First-principles data

| Formula | Symmetry | Theory | Result |
|---|---|---|---|
| orthorhombic ordered Hf0.25Zr0.75Ru | #47 | DFT (r2SCAN) | states at the Fermi level per eV per atom of its element (Hf 5d) 0.17; states at the Fermi level per eV per atom of its element (Zr 4d) 0.23; states at the Fermi level per eV per atom of its element (Ru 4d) 0.14 |
| tetragonal SrCa2GaN | #123 | r²SCAN+rVV10 | absorption of a small sphere in water (400 to 700 nm) 16 μm²/μm³; absorption of a small sphere in water (700 to 1350 nm) 13 μm²/μm³ |
| monoclinic CaZn3F8 | #8 | DFT (r2SCAN) | electron mass (at 13° from a) 0.55 m_e; electron mass (across that direction) 0.52 m_e |
| rhombohedral Ba6Sr8Ir | #148 | DFT (r2SCAN) | density 3.33 g/cm³ |
| Cr2Pt9Ag | P4/mmm | DFT (r2SCAN) | magnetic moment 0.0 μB per atom |
| monoclinic Cs3NaAg2Bi2 | #6 | r²SCAN shifted to the HSE06 gap + SOC | refractive index at long wavelengths 2.95; electronic permittivity 8.73; refractive index at 589 nm 3.56; birefringence at long wavelengths 0.466; birefringence at 589 nm 0.974; onset of direct absorption at 1 per μm 1.22 eV |
| monoclinic GaHPo | #8 | r²SCAN+rVV10 | calculated least direct gap 1.36 eV; calculated band gap with spin-orbit coupling 0.52 eV |
| triclinic C8H24F6N7NiP | #2 | r²SCAN+rVV10 | nearest neighbours (N–H) 1.01 Å; nearest neighbours (C–H) 1.09 Å; nearest neighbours (N–N) 1.17 Å; nearest neighbours (C–N) 1.47 Å; nearest neighbours (P–F) 1.62 Å; nearest neighbours (Ni–N) 2.07 Å |
| tetragonal Ru2HfSi | #123 | hybrid DFT (HSE06) | calculated band gap with spin-orbit coupling 0.00 eV |
| CsH3P2O7·H2O | P-1 | DFT (r2SCAN) | r2SCAN gap without the coupling 6.39 eV |
| triclinic C6H18N4O7S2 | #2 | r²SCAN + SOC | valence spin splitting 0.00 meV; valence spin splitting coefficient α 0.00 eV Å; conduction spin splitting 0.00 meV; conduction spin splitting coefficient α 0.00 eV Å |
| orthorhombic Y2NiSn4 | #38 | DFT (r2SCAN) | shear modulus 35.3 GPa; Young's modulus 91.2 GPa; Poisson ratio 0.29; density 7.06 g/cm³; hydrostatic bulk modulus 72.7 GPa; universal anisotropy index 0.41 |